First-principles data

| compound | case | method | remark | quadrupole coupling C_Q of ²H [MHz] | field-gradient asymmetry η |
|---|---|---|---|---|---|
| amorphous indium-zinc oxide (1:1 In:Zn) | H atom (neighbours Zn at 1.79 Å (which has 3 O), In at 1.98 Å (5 O), In at 2.02 Å (5 O); nearest O at 2.46 and 2.47 Å; H at 2.19 Å) at an O vacancy holding two H (charge 0; as two H on metals; the missing O was bonded to 3 In and 1 Zn; nearest metals Zn at 1.9 Å, In at 2.1 Å, In at 2.2 Å, In at 2.7 Å and Zn at 3.2 Å) | r2SCAN | such values missed their lab check, which had only other elements; a learned potential made the glass; the sign means little, as η is near 1 | 0.038 | 0.96 |
| amorphous gallium-zinc oxide (2:1 Ga:Zn) | H atom (neighbours Ga at 1.68 Å (which has 3 O), Ga at 1.94 Å (4 O); nearest O at 2.46 and 2.60 Å) at an O vacancy holding one H (charge -1; as H on metal; the missing O was bonded to 3 Ga; nearest metals Ga at 1.9 Å, Ga at 1.9 Å, Ga at 2.3 Å, Zn at 3.2 Å and Ga at 3.3 Å) | r2SCAN | such values missed their lab check, which had only other elements; a learned potential made the glass; metals trap two of the electrons, and in HSE06 such forms are almost never as stable as charge +1 | 0.057 | 0.19 |
| low-density amorphous InGaZnO4 (4.75 g/cm³) | H atom (of a hydroxyl; nearest O at 0.989 and 1.81 Å; its O has Ga at 1.94 Å (which has 4 O), Zn at 2.19 Å (4 O), Zn at 2.21 Å (4 O)) at interstitial H (charge +1; as a hydroxyl; nearest metals Ga at 2.4 Å, Ga at 2.6 Å, Zn at 2.7 Å, Zn at 2.9 Å and In at 3.2 Å) | HSE06 on r²SCAN geometries | such values missed their lab check, which had only other elements; a learned potential made the glass | 0.226 | 0.05 |
| amorphous phase of In-Ga-Zn-O with 10:1:1 cation stoichiometry | H atom (neighbours In at 1.83 Å (which has 4 O), In at 1.94 Å (4 O); nearest O at 2.66 and 2.75 Å) at an O vacancy holding one H (charge +1; as H on metal; the missing O was bonded to 3 In; nearest metals In at 2.0 Å, In at 2.3 Å, In at 2.4 Å, In at 3.1 Å and In at 3.6 Å) | r2SCAN | such values missed their lab check, which had only other elements; a learned potential made the glass | 0.064 | 0.31 |
| amorphous indium-gallium oxide (3:1 In:Ga) | H atom (of a hydroxyl; nearest O at 1.021 and 1.50 Å; its O has Ga at 1.92 Å (which has 5 O), In at 2.14 Å (6 O), In at 2.25 Å (6 O)) at interstitial H (charge +1; as a hydroxyl; nearest metals Ga at 2.4 Å, In at 2.5 Å, Ga at 2.5 Å, In at 2.5 Å and In at 2.6 Å) | HSE06 on r²SCAN geometries | such values missed their lab check, which had only other elements; a learned potential made the glass; the structure isn't a minimum in HSE06 | 0.141 | 0.03 |
| amorphous phase of In-Ga-Zn-O with 1:3:6 cation stoichiometry | H atom (neighbours Ga at 1.64 Å (which has 4 O), Zn at 1.92 Å (4 O); nearest O at 2.42 and 2.48 Å) at interstitial H (charge -1; as H on metal; nearest metals Ga at 1.6 Å, Zn at 1.9 Å, Ga at 2.5 Å, Zn at 3.2 Å and Zn at 3.5 Å) | HSE06 on r²SCAN geometries | such values missed their lab check, which had only other elements; a learned potential made the glass; usually not the lowest form at this charge | 0.049 | 0.74 |
| amorphous In-Ga-Zn oxide (In:Ga:Zn = 2:3:1) | H atom (neighbours In at 1.79 Å (which has 5 O), Ga at 1.83 Å (4 O); nearest O at 2.33 and 2.38 Å) at interstitial H (charge -1; as H on metal; nearest metals In at 1.8 Å, Ga at 1.8 Å, Zn at 2.8 Å, Ga at 3.0 Å and In at 3.1 Å) | HSE06 on r²SCAN geometries | such values missed their lab check, which had only other elements; a learned potential made the glass; usually not the lowest form at this charge | 0.078 | 0.15 |
| amorphous phase of In-Ga-Zn-O with 2:2:1 cation stoichiometry | H atom (of a hydroxyl; nearest O at 0.981 and 2.03 Å; its O has Zn at 2.01 Å (which has 4 O), In at 2.14 Å (6 O), In at 2.54 Å (6 O)) at interstitial H (charge -1; as a hydroxyl; nearest metals Zn at 2.5 Å, In at 2.7 Å, Zn at 2.7 Å, In at 3.0 Å and Ga at 3.1 Å) | HSE06 on r²SCAN geometries | such values missed their lab check, which had only other elements; a learned potential made the glass; metals trap two of the electrons, and in HSE06 such forms are almost never as stable as charge +1 | 0.249 | 0.04 |
| amorphous indium-zinc oxide (1:5 In:Zn) | H atom (neighbours Zn at 1.71 Å (which has 3 O), In at 1.94 Å (4 O), Zn at 1.98 Å (3 O); nearest O at 2.66 and 2.69 Å; H at 2.12 Å) at an O vacancy holding two H (charge 0; as two H on metals; the missing O was bonded to 1 In and 3 Zn; nearest metals Zn at 2.0 Å, Zn at 2.1 Å, In at 2.4 Å, Zn at 2.6 Å and Zn at 2.6 Å) | LAK on r²SCAN geometries | such values missed their lab check, which had only other elements; a learned potential made the glass | 0.054 | 0.68 |
| amorphous phase of In-Ga-Zn-O with 3:1:1 cation stoichiometry | H atom (of a hydroxyl; nearest O at 0.977 and 2.07 Å; its O has Zn at 2.11 Å (which has 4 O), In at 2.26 Å (6 O), In at 2.28 Å (5 O)) at interstitial H (charge +1; as a hydroxyl; nearest metals In at 2.6 Å, In at 2.7 Å, Zn at 2.9 Å, In at 2.9 Å and In at 3.1 Å) | LAK on r²SCAN geometries | such values missed their lab check, which had only other elements; a learned potential made the glass | 0.261 | 0.07 |
| amorphous phase of In-Ga-Zn-O with 2:1:1 cation stoichiometry | H atom (of a hydroxyl; nearest O at 0.976 and 2.07 Å; its O has In at 2.14 Å (which has 5 O), In at 2.35 Å (6 O), In at 2.41 Å (6 O)) at interstitial H (charge -1; as a hydroxyl; nearest metals In at 2.4 Å, In at 2.6 Å, Zn at 2.6 Å, In at 2.6 Å and In at 3.3 Å) | LAK on r²SCAN geometries | such values missed their lab check, which had only other elements; a learned potential made the glass; it may ionize in a larger cell; metals trap two of the electrons, and in HSE06 such forms are almost never as stable as charge +1 | 0.263 | 0.01 |
| amorphous indium-zinc oxide (5:1 In:Zn) | H atom (of a hydroxyl; nearest O at 0.974 and 2.25 Å; its O has In at 2.10 Å (which has 5 O), In at 2.23 Å (5 O), In at 2.30 Å (5 O)) at interstitial H (charge -1; as a hydroxyl; nearest metals In at 2.4 Å, In at 2.7 Å, In at 2.7 Å, In at 2.7 Å and In at 2.8 Å) | HSE06 on r²SCAN geometries | such values missed their lab check, which had only other elements; a learned potential made the glass; it may ionize in a larger cell; metals trap two of the electrons, and in HSE06 such forms are almost never as stable as charge +1 | 0.272 | 0.04 |
| amorphous In-Ga oxide (In:Ga = 2:1) | H atom (neighbours Ga at 1.62 Å (which has 4 O), In at 2.17 Å (5 O); nearest O at 2.46 and 2.49 Å; H at 2.28 Å) at an O vacancy holding two H (charge 0; as two H on metals; the missing O was bonded to 3 In and 1 Ga; nearest metals Ga at 1.9 Å, In at 2.2 Å, In at 2.3 Å, In at 2.5 Å and In at 3.4 Å) | HSE06 on r²SCAN geometries | such values missed their lab check, which had only other elements; a learned potential made the glass | 0.056 | 0.45 |
| amorphous Ga2O3 | H atom (neighbours Ga at 1.68 Å (which has 2 O), Ga at 1.90 Å (4 O); nearest O at 2.32 and 2.45 Å) at an O vacancy holding one H (charge -1; as H on metal; the missing O was bonded to 4 Ga; nearest metals Ga at 1.2 Å, Ga at 1.5 Å, Ga at 3.2 Å, Ga at 3.4 Å and Ga at 3.4 Å) | r2SCAN | such values missed their lab check, which had only other elements; a learned potential made the glass; metals trap two of the electrons, and in HSE06 such forms are almost never as stable as charge +1 | 0.062 | 0.26 |
| amorphous gallium-zinc oxide (1:1 Ga:Zn) | H atom (neighbours Ga at 1.58 Å (which has 3 O), Zn at 2.10 Å (4 O); nearest O at 2.49 and 2.69 Å) at an O vacancy holding one H (charge -1; as H on metal; the missing O was bonded to 2 Ga and 1 Zn; nearest metals Ga at 1.9 Å, Zn at 1.9 Å, Ga at 2.4 Å, Zn at 3.2 Å and Ga at 3.3 Å) | LAK on r²SCAN geometries | such values missed their lab check, which had only other elements; a learned potential made the glass; metals trap two of the electrons, and in HSE06 such forms are almost never as stable as charge +1 | 0.080 | 0.08 |
| amorphous phase of In-Ga-Zn-O with 4:1:1 cation stoichiometry | H atom (neighbours In at 1.86 Å (which has 5 O), In at 2.16 Å (6 O), In at 2.45 Å (6 O); nearest O at 2.40 and 2.44 Å) at interstitial H (charge -1; as H on metal; nearest metals In at 1.9 Å, In at 2.2 Å, In at 2.5 Å, In at 2.6 Å and Zn at 3.2 Å) | HSE06 on r²SCAN geometries | such values missed their lab check, which had only other elements; a learned potential made the glass; usually not the lowest form at this charge; includes a lasting rearrangement of the glass | 0.038 | 0.48 |
| non-crystalline In2O3 | H atom (neighbours In at 1.90 Å (which has 5 O), In at 2.03 Å (6 O); nearest O at 2.45 and 2.52 Å) at interstitial H (charge -1; as H on metal; nearest metals In at 1.9 Å, In at 2.0 Å, In at 2.8 Å, In at 2.8 Å and In at 3.3 Å) | r2SCAN | such values missed their lab check, which had only other elements; a learned potential made the glass; usually not the lowest form at this charge | 0.046 | 0.29 |
| amorphous phase of In-Ga-Zn-O with 2:1:2 cation stoichiometry | H atom (of a hydroxyl; nearest O at 0.987 and 1.73 Å; its O has In at 2.12 Å (which has 6 O), In at 2.20 Å (5 O), Zn at 2.27 Å (5 O)) at interstitial H (charge -1; as a hydroxyl; nearest metals Zn at 2.6 Å, In at 2.7 Å, In at 2.7 Å, In at 2.8 Å and Zn at 3.0 Å) | r2SCAN | such values missed their lab check, which had only other elements; a learned potential made the glass; metals trap two of the electrons, and in HSE06 such forms are almost never as stable as charge +1; includes a lasting rearrangement of the glass | 0.223 | 0.05 |
| amorphous phase of In-Ga-Zn-O with 1:1:2 cation stoichiometry | H atom (neighbours Zn at 1.67 Å (which has 4 O), In at 1.90 Å (5 O); nearest O at 2.37 and 2.50 Å) at interstitial H (charge -1; as H on metal; nearest metals Zn at 1.7 Å, In at 1.9 Å, Zn at 2.3 Å, Zn at 2.9 Å and Ga at 3.1 Å) | LAK on r²SCAN geometries | such values missed their lab check, which had only other elements; a learned potential made the glass; usually not the lowest form at this charge; includes a lasting rearrangement of the glass | 0.081 | 0.12 |
| amorphous phase of In-Ga-Zn-O with 1:3:2 cation stoichiometry | H atom (neighbours Ga at 1.67 Å (which has 3 O), Ga at 1.72 Å (3 O); nearest O at 2.69 and 2.78 Å) at an O vacancy holding one H (charge +1; as H on metal; the missing O was bonded to 2 Ga and 1 Zn; nearest metals Ga at 2.0 Å, Ga at 2.0 Å, Zn at 2.9 Å, Ga at 3.2 Å and Ga at 3.3 Å) | HSE06 on r²SCAN geometries | such values missed their lab check, which had only other elements; a learned potential made the glass | 0.064 | 0.61 |
| amorphous phase of In-Ga-Zn-O with 4:2:3 cation stoichiometry | H atom (neighbours Zn at 1.57 Å (which has 3 O), In at 2.14 Å (5 O); nearest O at 2.51 and 2.57 Å) at interstitial H (charge -1; as H on metal; nearest metals Zn at 1.6 Å, In at 2.1 Å, In at 2.9 Å, In at 3.0 Å and In at 3.1 Å) | LAK on r²SCAN geometries | such values missed their lab check, which had only other elements; a learned potential made the glass; usually not the lowest form at this charge | 0.071 | 0.30 |
| amorphous In-Ga-Zn oxide (In:Ga:Zn = 5:1:3) | H atom (of a hydroxyl; nearest O at 1.002 and 1.67 Å; its O has Ga at 1.92 Å (which has 4 O), Zn at 2.04 Å (4 O), In at 2.47 Å (6 O)) at interstitial H (charge +1; as a hydroxyl; nearest metals Zn at 2.2 Å, Ga at 2.4 Å, In at 2.5 Å, In at 2.8 Å and In at 2.9 Å) | r2SCAN | such values missed their lab check, which had only other elements; a learned potential made the glass | 0.183 | 0.09 |
| amorphous Ga-Zn oxide (Ga:Zn = 5:1) | H atom (neighbours Ga at 1.55 Å (which has 3 O); nearest O at 2.60 and 2.72 Å) at an O vacancy holding one H (charge +1; as H on metal; the missing O was bonded to 3 Ga; nearest metals Ga at 2.0 Å, Ga at 2.4 Å, Ga at 2.5 Å, Ga at 3.1 Å and Zn at 3.5 Å) | LAK on r²SCAN geometries | such values missed their lab check, which had only other elements; a learned potential made the glass | 0.083 | 0.10 |
| amorphous In-Ga-Zn oxide (In:Ga:Zn = 3:1:2) | H atom (of a hydroxyl; nearest O at 0.985 and 1.86 Å; its O has Zn at 2.02 Å (which has 4 O), In at 2.24 Å (5 O)) at interstitial H (charge -1; as a hydroxyl; nearest metals Zn at 2.4 Å, Zn at 2.4 Å, Zn at 2.6 Å, In at 2.6 Å and In at 2.7 Å) | LAK on r²SCAN geometries | such values missed their lab check, which had only other elements; a learned potential made the glass; it may ionize in a larger cell; metals trap two of the electrons, and in HSE06 such forms are almost never as stable as charge +1 | 0.239 | 0.04 |
| amorphous phase of In-Ga-Zn-O with 3:2:1 cation stoichiometry | H atom (of a hydroxyl; nearest O at 0.985 and 1.79 Å; its O has In at 2.09 Å (which has 5 O), In at 2.19 Å (6 O)) at interstitial H (charge +1; as a hydroxyl; nearest metals In at 2.5 Å, In at 2.7 Å, In at 2.7 Å, In at 2.9 Å and Ga at 2.9 Å) | LAK on r²SCAN geometries | such values missed their lab check, which had only other elements; a learned potential made the glass | 0.233 | 0.05 |
| amorphous indium-zinc oxide (1:3 In:Zn) | H atom (neighbours Zn at 1.76 Å (which has 3 O), In at 1.85 Å (5 O); nearest O at 2.54 and 2.71 Å) at an O vacancy holding two H (charge +2; as one H on metal and a hydroxyl; the missing O was bonded to 3 In and 1 Zn; nearest metals Zn at 2.1 Å, In at 2.1 Å, In at 2.2 Å, In at 2.7 Å and Zn at 2.8 Å) | LAK on r²SCAN geometries | such values missed their lab check, which had only other elements; a learned potential made the glass | 0.053 | 0.48 |
| amorphous gallium-zinc oxide (1:2 Ga:Zn) | H atom (neighbours Ga at 1.54 Å (which has 3 O); nearest O at 2.71 and 2.90 Å) at an O vacancy holding one H (charge +1; as H on metal; the missing O was bonded to 2 Ga and 2 Zn; nearest metals Ga at 1.7 Å, Zn at 2.5 Å, Zn at 2.7 Å, Zn at 3.4 Å and Ga at 3.6 Å) | HSE06 on r²SCAN geometries | such values missed their lab check, which had only other elements; a learned potential made the glass; includes a lasting rearrangement of the glass | 0.084 | 0.06 |
| amorphous phase of In-Ga-Zn-O with 1:1:4 cation stoichiometry | H atom (of a hydroxyl; nearest O at 0.976 and 2.20 Å; its O has Zn at 2.01 Å (which has 5 O), Zn at 2.05 Å (4 O), Zn at 2.12 Å (5 O)) at an O vacancy holding two H (charge +2; as one H on metal and a hydroxyl; the missing O was bonded to 4 Zn; nearest metals Zn at 2.0 Å, Zn at 2.3 Å, Zn at 2.3 Å, Zn at 2.3 Å and Zn at 3.5 Å) | r2SCAN | such values missed their lab check, which had only other elements; a learned potential made the glass | 0.268 | 0.04 |
| amorphous phase of In-Ga-Zn-O with 1:2:1 cation stoichiometry | H atom (neighbours Zn at 1.68 Å (which has 3 O), In at 1.98 Å (5 O); nearest O at 2.44 and 2.72 Å) at interstitial H (charge -1; as H on metal; nearest metals Zn at 1.7 Å, In at 2.0 Å, In at 2.6 Å, Zn at 3.0 Å and Ga at 3.1 Å) | LAK on r²SCAN geometries | such values missed their lab check, which had only other elements; a learned potential made the glass; usually not the lowest form at this charge | 0.045 | 0.61 |
| amorphous indium-zinc oxide (1:2 In:Zn) | H atom (neighbours Zn at 1.71 Å (which has 5 O), Zn at 1.72 Å (4 O); nearest O at 2.49 and 2.55 Å) at an O vacancy holding two H (charge 0; as two H on metals; the missing O was bonded to 2 In and 2 Zn; nearest metals Zn at 1.9 Å, In at 2.1 Å, In at 2.2 Å, Zn at 3.0 Å and Zn at 3.3 Å) | HSE06 on r²SCAN geometries | such values missed their lab check, which had only other elements; a learned potential made the glass; the sign means little, as η is near 1 | 0.037 | 0.98 |